Calculated properties

- CaF2-type cobalt disilicide(110) surface, 3.8 Å thick film: GGA-PBE surface energy 1.58 J/m²
- GeSiCSn(112̄0) surface [P3m1], 5.6 Å thick film: PET-OMat-S (machine-learned potential) surface energy 0.88 J/m²
- hafnium nickel silicide (HfNi₂Si₂) [I4/mmm], (100) surface plane, 9.3 Å thick film: GGA-PBE (remark: doubtful: it includes the strain energy of another functional's geometry) surface energy 2.21 J/m²
- hexagonal sodium bismuthide(0001) surface [P6₃/mmc], 14.4 Å thick film: GGA-PBE (remark: doubtful: it includes the strain energy of another functional's geometry) surface energy 0.24 J/m²
- HfTiO4 [Pmn21], (100) surface, 7.8 Å film: GGA-PBE (remark: doubtful: it includes the strain energy of another functional's geometry) surface energy 0.52 J/m²
- ZrO2 [P42/nmc], (100) surface, 9.0 Å film: DFT-LDA (remark: doubtful: it includes the strain energy of another functional's geometry) surface energy 1.98 J/m² [measured: ZrO2 (tetragonal, P42/nmc): mean surface energy 0.9 J/m² (nanostructure, surface enthalpy, nanocrystalline samples, area from XRD crystallite size, oxide melt solution calorimetry)]
- Li₂Na₂TeSe(112̄0) surface [R3m], 7.1 Å thick film: GGA-PBE (remark: doubtful: it includes the strain energy of another functional's geometry) surface energy 0.29 J/m²
- intermetallic AgAl(112̄0) surface [P6̄m2], 7.3 Å thick film: GGA-PBEsol surface energy 1.03 J/m²
- rock-salt tantalum monocarbide(001) surface [Fm3̄m], 6.7 Å thick film: MACE-MPA-0 (machine-learned potential) surface energy 1.99 J/m² [measured: TaC (phase not stated): mean surface energy 1.29 J/m² (1373 K)]
- titanium tantalum silicide (TiTaSi₄) [P2₁/m], (010) surface plane, 3.6 Å thick film: PET-MAD-S 1.6 (machine-learned potential) surface energy 1.72 J/m²
- FeNiB2 [Pmn21], (010) surface, 5.2 Å film: DFT-LDA (remark: doubtful: it includes the strain energy of another functional's geometry) surface energy 2.98 J/m²
- epsilon-iron monosilicide(001) surface [P2₁3], 8.8 Å thick film: GGA-PBEsol (remark: doubtful) surface energy 2.70 J/m²
- rock-salt lead sulphide(110) surface, 18.8 Å thick film: optB86b-vdW (remark: doubtful: it includes the strain energy of another functional's geometry) surface energy 0.64 J/m²
- Mo [Im-3m], (111) surface, 10.0 Å film: spline MEAM (force field) surface energy 3.22 J/m² [measured: Mo (Im-3m): mean surface energy 2.6 J/m²]
- intermetallic Fe₄Co(001) surface [C2/c], 4.4 Å thick film: GGA-PBEsol (remark: doubtful) surface energy 4.03 J/m²
- hafnium vanadium nitride (HfVN₂) [Pmmn], (001) surface plane, 5.1 Å thick film: GGA-PBE surface energy 2.29 J/m²
- Cr₂CN(0001) surface [P3̄m1], 8.1 Å thick film: r²SCAN (remark: doubtful: it includes the strain energy of another functional's geometry) surface energy 0.79 J/m²
- ordered Cs₀.₅Rb₀.₅O(100) surface [Imm2], 4.2 Å thick film: GGA-PBEsol surface energy 0.32 J/m²
- intermetallic RuAl₂(101̄0) surface [P3̄m1], 14.8 Å thick film: GGA-PBE (remark: doubtful: it includes the strain energy of another functional's geometry) surface energy 1.59 J/m²
- titanium palladium silicide (TiPdSi₂) [P2₁/m], (010) surface plane, 7.0 Å thick film: GGA-PBEsol surface energy 1.57 J/m²
- Pt3Au [C2/c], (001) surface, 6.9 Å film: EAM (force field) surface energy 1.07 J/m²
- TaVH [Cm], (010) surface, 8.0 Å film: PET-OMat-S (machine-learned potential) surface energy 2.34 J/m²
- alpha-lithium metaaluminate(112̄0) surface, 5.7 Å thick film: SevenNet-l3i5 (machine-learned potential) surface energy 1.80 J/m²
- MnP-type PdSi [Pnma], (010) surface, 3.4 Å film: GGA-PBEsol surface energy 1.55 J/m²
- yttrium trifluoride(010) surface [Pnma], 10.4 Å thick film: SCAN (remark: doubtful: it includes the strain energy of another functional's geometry) surface energy 0.59 J/m²
- intermetallic Al₂Cd(100) surface [I4/mmm], 9.1 Å thick film: GGA-PBE surface energy 0.64 J/m²
- L10 FeNi(101) surface [P4/mmm], 12.3 Å thick film: EAM (force field) surface energy 1.76 J/m²
- Pb₆S₃SeTe₂(100) surface [C2/m], 19.8 Å thick film: GGA-PBE surface energy 0.31 J/m²
- Ti4CS [I-4m2], (100) surface, 4.5 Å film: RPBE (remark: doubtful: it includes the strain energy of another functional's geometry) surface energy 0.95 J/m²
- silver tin telluride (Ag₂SnTe₃) [Imm2], (100) surface plane, 6.8 Å thick film: GGA-PBEsol surface energy 0.30 J/m²
- zirconium tungsten ruthenium silicide (Zr₃WRu₂Si₃) [Amm2], (010) surface plane, 5.9 Å thick film: GGA-PBE (remark: doubtful: it includes the strain energy of another functional's geometry) surface energy 2.48 J/m²
- ruthenium diboride(100) surface [Pmmn], 5.7 Å thick film: PW91 (remark: doubtful: it includes the strain energy of another functional's geometry) surface energy 2.51 J/m²